Computed values

crystal, case, functional, remark, gallium 2p3/2 core-electron binding energy shift (ΔCEBE) from the same level in the substrate [eV]
clean GaAs(110), "surface Ga atom (bonded to 3 As, and to Cl of the adsorbate; 0.3 Å below the adsorbate-free surface's top heavy atom) beside the adsorbed product of the step HfCl4 → HfCl3* + Cl*, coverage 0.74 per nm²", HSE06 ΔSCF on r2SCAN+rVV10 geometries, "its lab check passed, but had no case like this; the product may have lower forms", 0.15